Relaxed structures from a DFT study of Lu on Hf's site next to S on O's site in HfO2 (P21/c); at a 3-fold site of O

They can include metastable forms, forms that only their symmetry keeps from distorting, and reference structures, such as a clean host or a free molecule. Many lattices were held, and may come from another functional. Learned potentials proposed many of the starting structures, and made any amorphous part.

A supercell with the defect (31 Hf, 1 Lu, 63 O and 1 S atoms, charge +3), relaxed in r2SCAN:
96
Lattice="1.7293 0 -10.4475 9.3624 0 5.2101 -5.1136 -10.3633 0.0068" pbc="T T T"
Hf 0.355 -2.439 -9.392
Hf -2.947 -10.199 -8.824
O -0.783 -6.181 -8.626
O 1.099 -8.969 -7.92
O 1.021 -3.85 -7.937
O 1.624 -6.443 -7.718
O 1.475 -1.366 -7.685
O -1.775 -9.437 -7.225
O 3.357 -4.267 -7.018
Hf 5.057 -5.327 -6.772
Hf -0.019 -5.427 -6.736
Hf 5.096 -0.124 -6.723
Hf 2.217 -7.955 -6.299
Hf 2.156 -2.818 -6.29
Hf 7.274 -2.793 -6.342
O 3.932 -6.893 -6.068
O 3.861 -1.622 -6.085
O -1.214 -6.926 -5.999
O 5.69 -3.861 -5.35
O 0.6 -9.102 -5.343
O 0.606 -3.943 -5.316
O 5.663 -9.08 -5.241
O 6.208 -1.224 -5.155
O 1.102 -6.442 -5.117
O 6.172 -6.359 -5.108
O 1.067 -1.278 -5.121
O -2.21 -8.675 -4.369
O 2.878 -8.571 -4.389
O 8.009 -3.464 -4.432
O 2.898 -3.395 -4.387
Hf 4.637 -2.358 -4.162
Hf -0.473 -7.566 -4.121
Hf 4.603 -7.494 -4.137
Hf -0.48 -2.426 -4.112
Hf -3.424 -10.234 -3.797
Hf 1.775 -10.145 -3.74
Hf 1.727 -4.962 -3.685
Hf 6.862 -4.976 -3.697
O 8.653 -0.802 -3.486
O -1.656 -6.088 -3.366
O 3.47 -5.98 -3.44
O 3.472 -0.778 -3.345
O 0.169 -9.054 -2.728
O 5.129 -8.978 -2.652
O 5.296 -3.856 -2.736
O 0.172 -3.847 -2.698
O 5.86 -1.391 -2.565
O 0.674 -6.528 -2.511
O 5.787 -6.528 -2.521
O 0.726 -1.33 -2.49
O 2.413 -9.577 -1.776
O 7.62 -4.371 -1.817
O 2.453 -4.369 -1.741
Hf -0.891 -5.399 -1.508
Hf 4.216 -5.395 -1.544
Hf 4.44 -0.297 -1.537
Hf 9.228 -0.233 -1.487
Hf 1.363 -7.97 -1.112
Hf 6.415 -7.962 -1.072
Hf 6.469 -2.87 -1.115
Hf 1.367 -2.779 -1.092
O -2.588 -9.713 -0.948
O 3.112 -6.969 -0.855
O 3.201 -1.849 -0.907
O 8.165 -1.801 -0.835
O -1.968 -6.978 -0.702
O -0.108 -9.132 -0.109
O 4.854 -9.136 -0.117
O -0.22 -3.911 -0.098
O 4.872 -3.94 -0.101
O 0.362 -6.38 0.104
O 5.384 -6.438 0.081
O 0.198 -1.252 0.105
O 5.458 -1.271 0.084
S -2.567 -9.484 0.611
O 7.173 -3.473 0.81
O 2.088 -8.591 0.854
O 2.046 -3.252 0.896
Hf 3.896 -2.442 0.997
Hf 3.799 -7.533 1.07
Hf -1.068 -7.427 1.123
O 2.721 -0.503 1.399
Hf 0.957 -10.132 1.541
Hf 6.017 -4.988 1.531
Hf 0.936 -4.869 1.523
O 2.626 -5.958 1.738
O 7.775 -0.85 1.786
O 4.563 -9.073 2.489
O 4.46 -3.816 2.487
O 4.847 -6.428 2.628
O 4.793 -1.297 2.67
O 1.651 -9.508 3.449
O 6.722 -4.358 3.452
Hf 8.489 -0.214 3.698
Lu 5.457 -7.788 4.076
O 7.282 -1.745 4.359

A supercell with the defect (31 Hf, 1 Lu, 63 O and 1 S atoms, charge +3), relaxed in HSE06:
96
Lattice="1.7293 0 -10.4475 9.3624 0 5.2101 -5.1136 -10.3633 0.0068" pbc="T T T"
Hf -2.944 -10.197 -8.823
O -0.785 -6.186 -8.608
O 1.113 -8.969 -7.923
O 1.033 -3.846 -7.944
O 1.614 -6.44 -7.708
O 1.47 -1.356 -7.681
O -1.768 -9.429 -7.235
O 3.366 -4.248 -7.034
Hf 5.05 -5.325 -6.774
Hf -0.023 -5.426 -6.734
Hf 5.095 -0.123 -6.718
Hf 2.222 -7.956 -6.297
Hf 2.159 -2.815 -6.291
Hf 7.276 -2.795 -6.345
O 3.921 -6.876 -6.051
O 3.853 -1.608 -6.071
O -1.225 -6.91 -5.981
O 5.696 -3.855 -5.36
O 0.608 -9.101 -5.349
O 0.618 -3.941 -5.324
O 5.673 -9.08 -5.24
O 1.09 -6.444 -5.109
O 6.162 -6.355 -5.104
O 1.055 -1.282 -5.116
O 6.197 -1.222 -5.15
O 8.019 -3.483 -4.455
O -2.202 -8.689 -4.386
O 2.889 -8.588 -4.407
O 2.907 -3.408 -4.404
Hf 4.634 -2.358 -4.165
Hf 9.712 -2.438 -4.186
Hf -0.478 -7.567 -4.119
Hf 4.601 -7.495 -4.139
Hf -0.486 -2.428 -4.114
Hf -3.423 -10.238 -3.805
Hf 1.776 -10.145 -3.739
Hf 1.731 -4.962 -3.686
Hf 6.867 -4.977 -3.698
O 8.636 -0.823 -3.468
O 3.459 -5.999 -3.424
O -1.672 -6.113 -3.342
O 3.465 -0.785 -3.335
O 0.175 -9.059 -2.732
O 5.137 -8.983 -2.659
O 0.181 -3.851 -2.707
O 5.307 -3.86 -2.745
O 5.85 -1.392 -2.561
O 0.663 -6.528 -2.503
O 5.779 -6.529 -2.518
O 0.717 -1.33 -2.486
O 2.424 -9.557 -1.795
O 2.463 -4.355 -1.761
O 7.633 -4.353 -1.836
Hf -0.894 -5.401 -1.506
Hf 4.213 -5.398 -1.548
Hf 4.437 -0.301 -1.536
Hf 9.222 -0.233 -1.49
Hf 1.364 -7.972 -1.108
Hf 6.42 -7.962 -1.072
Hf 6.474 -2.872 -1.118
Hf 1.372 -2.781 -1.095
O -2.574 -9.704 -0.926
O 3.198 -1.844 -0.899
O 3.099 -6.95 -0.836
O 8.151 -1.782 -0.817
O -1.973 -6.96 -0.677
O -0.101 -9.132 -0.111
O 4.865 -9.139 -0.125
O -0.21 -3.909 -0.105
O 4.881 -3.938 -0.108
O 0.357 -6.382 0.115
O 5.375 -6.443 0.084
O 0.185 -1.253 0.112
O 5.451 -1.273 0.086
S -2.56 -9.484 0.621
O 2.104 -8.613 0.834
O 7.187 -3.497 0.787
O 2.058 -3.268 0.878
Hf 3.9 -2.446 0.99
Hf 3.794 -7.53 1.068
Hf -1.069 -7.42 1.132
O 2.723 -0.495 1.393
Hf 0.96 -10.13 1.541
Hf 6.021 -4.992 1.531
Hf 0.939 -4.865 1.523
O 2.612 -5.975 1.757
O 7.76 -0.872 1.807
O 4.579 -9.075 2.482
O 4.472 -3.818 2.478
O 4.835 -6.423 2.629
O 4.779 -1.298 2.675
O 1.666 -9.489 3.43
O 6.734 -4.342 3.432
Hf 8.485 -0.218 3.698
Lu 5.46 -7.781 4.073
O 7.269 -1.729 4.375

A supercell with the defect (31 Hf, 1 Lu, 63 O and 1 S atoms, charge +3), relaxed in PBEsol:
96
Lattice="1.7293 0 -10.4475 9.3624 0 5.2101 -5.1136 -10.3633 0.0068" pbc="T T T"
Hf 0.36 -2.432 -9.393
Hf -2.944 -10.196 -8.827
O -0.78 -6.175 -8.624
O 1.099 -8.97 -7.917
O 1.025 -3.849 -7.935
O 1.628 -6.442 -7.713
O 1.475 -1.368 -7.689
O -1.769 -9.434 -7.232
O 3.364 -4.262 -7.022
Hf 5.061 -5.333 -6.771
Hf -0.017 -5.431 -6.736
Hf 5.098 -0.129 -6.724
Hf 2.216 -7.96 -6.297
Hf 2.155 -2.823 -6.29
Hf 7.274 -2.797 -6.341
O 3.929 -6.89 -6.064
O 3.857 -1.619 -6.08
O -1.216 -6.924 -5.998
O 0.602 -9.104 -5.341
O 0.607 -3.943 -5.315
O 5.693 -3.864 -5.347
O 5.671 -9.079 -5.245
O 6.207 -1.225 -5.156
O 1.1 -6.442 -5.115
O 6.174 -6.36 -5.111
O 1.065 -1.278 -5.126
O -2.207 -8.679 -4.379
O 2.884 -8.575 -4.392
O 8.013 -3.463 -4.436
O 2.901 -3.399 -4.391
Hf 4.636 -2.352 -4.162
Hf -0.473 -7.562 -4.121
Hf 4.608 -7.492 -4.138
Hf -0.478 -2.421 -4.112
Hf -3.427 -10.232 -3.802
Hf 1.77 -10.141 -3.74
Hf 1.725 -4.958 -3.684
Hf 6.861 -4.97 -3.699
O 8.651 -0.802 -3.485
O -1.662 -6.094 -3.36
O 3.466 -5.985 -3.437
O 3.469 -0.779 -3.343
O 0.169 -9.054 -2.726
O 5.131 -8.976 -2.652
O 5.296 -3.855 -2.736
O 0.172 -3.848 -2.695
O 5.86 -1.393 -2.567
O 0.67 -6.528 -2.511
O 5.788 -6.528 -2.524
O 0.725 -1.331 -2.496
O 2.415 -9.575 -1.78
O 7.624 -4.368 -1.82
O 2.458 -4.367 -1.746
Hf -0.892 -5.406 -1.504
Hf 4.218 -5.401 -1.544
Hf 4.439 -0.3 -1.533
Hf 9.23 -0.239 -1.491
Hf 1.359 -7.976 -1.111
Hf 6.414 -7.967 -1.075
Hf 6.465 -2.874 -1.116
Hf 1.364 -2.784 -1.094
O -2.587 -9.71 -0.945
O 3.107 -6.967 -0.851
O 3.199 -1.847 -0.906
O 8.16 -1.799 -0.832
O -1.976 -6.98 -0.693
O -0.114 -9.134 -0.104
O 4.854 -9.137 -0.12
O -0.219 -3.911 -0.098
O 4.872 -3.941 -0.099
O 0.362 -6.379 0.103
O 5.382 -6.438 0.079
O 0.2 -1.253 0.101
O 5.46 -1.271 0.085
S -2.56 -9.473 0.619
O 2.088 -8.593 0.849
O 7.177 -3.476 0.807
O 2.05 -3.255 0.89
Hf 3.898 -2.438 0.997
Hf 3.8 -7.531 1.07
Hf -1.065 -7.423 1.129
O 2.719 -0.507 1.408
Hf 0.954 -10.129 1.543
Hf 6.015 -4.984 1.531
Hf 0.936 -4.865 1.523
O 2.624 -5.964 1.743
O 7.772 -0.851 1.789
O 4.567 -9.071 2.487
O 4.461 -3.818 2.488
O 4.849 -6.433 2.629
O 4.794 -1.299 2.67
O 1.656 -9.504 3.445
O 6.725 -4.356 3.45
Hf 8.493 -0.216 3.697
Lu 5.457 -7.788 4.077
O 7.281 -1.742 4.361

A supercell with the defect (31 Hf, 1 Lu, 63 O and 1 S atoms, charge +3), relaxed in RPBE:
96
Lattice="1.7293 0 -10.4475 9.3624 0 5.2101 -5.1136 -10.3633 0.0068" pbc="T T T"
Hf 0.361 -2.438 -9.391
Hf -2.951 -10.197 -8.822
O -0.779 -6.176 -8.656
O 1.078 -8.967 -7.916
O 1.004 -3.854 -7.929
O 1.643 -6.446 -7.727
O 1.485 -1.378 -7.69
O -1.779 -9.441 -7.219
O 3.34 -4.299 -6.986
Hf 5.065 -5.33 -6.771
Hf -0.016 -5.431 -6.74
Hf 5.095 -0.128 -6.727
Hf 2.213 -7.955 -6.3
Hf 2.151 -2.823 -6.286
Hf 7.273 -2.791 -6.339
O 3.956 -6.93 -6.104
O 3.868 -1.64 -6.105
O -1.195 -6.955 -6.024
O 0.587 -9.108 -5.333
O 0.589 -3.949 -5.306
O 5.677 -3.868 -5.339
O 5.656 -9.076 -5.24
O 6.222 -1.224 -5.163
O 1.116 -6.437 -5.126
O 6.187 -6.359 -5.114
O 1.08 -1.271 -5.128
O 2.854 -8.533 -4.353
O 2.874 -3.366 -4.353
O 7.987 -3.426 -4.394
O -2.227 -8.648 -4.338
Hf 4.635 -2.357 -4.159
Hf -0.47 -7.565 -4.122
Hf 4.605 -7.492 -4.137
Hf -0.475 -2.421 -4.109
Hf -3.424 -10.229 -3.789
Hf 1.775 -10.145 -3.742
Hf 1.721 -4.962 -3.681
Hf 6.858 -4.974 -3.696
O 3.493 -5.94 -3.474
O 8.684 -0.76 -3.523
O -1.633 -6.051 -3.398
O 3.487 -0.759 -3.365
O 0.16 -9.049 -2.722
O 5.28 -3.852 -2.726
O 0.159 -3.839 -2.683
O 5.116 -8.97 -2.64
O 5.876 -1.396 -2.575
O 0.687 -6.531 -2.521
O 5.799 -6.532 -2.529
O 0.742 -1.33 -2.495
O 7.597 -4.407 -1.783
O 2.384 -9.619 -1.739
O 2.429 -4.405 -1.7
Hf -0.89 -5.398 -1.506
Hf 4.215 -5.395 -1.542
Hf 4.446 -0.294 -1.54
Hf 9.23 -0.235 -1.485
Hf 1.361 -7.969 -1.115
Hf 6.411 -7.961 -1.072
Hf 6.465 -2.87 -1.113
Hf 1.365 -2.776 -1.087
O -2.606 -9.735 -0.962
O 3.139 -7.013 -0.892
O 3.218 -1.874 -0.934
O 8.193 -1.842 -0.871
O -1.943 -7.016 -0.738
O -0.119 -9.136 -0.104
O 4.841 -9.139 -0.106
O -0.233 -3.913 -0.089
O 4.861 -3.947 -0.091
O 0.377 -6.373 0.092
O 5.395 -6.431 0.076
O 5.472 -1.269 0.081
O 0.21 -1.247 0.095
S -2.57 -9.479 0.607
O 2.054 -8.545 0.895
O 7.147 -3.428 0.852
O 2.023 -3.211 0.932
Hf 3.893 -2.441 1.001
Hf 3.8 -7.538 1.072
Hf -1.061 -7.433 1.114
O 2.709 -0.514 1.401
Hf 0.953 -10.136 1.544
Hf 6.014 -4.986 1.532
Hf 0.939 -4.868 1.522
O 2.657 -5.919 1.699
O 7.806 -0.803 1.748
O 4.547 -9.068 2.499
O 4.446 -3.811 2.498
O 4.861 -6.438 2.622
O 4.807 -1.297 2.662
O 1.619 -9.549 3.487
O 6.693 -4.399 3.496
Hf 8.492 -0.207 3.699
Lu 5.466 -7.789 4.075
O 7.307 -1.781 4.32
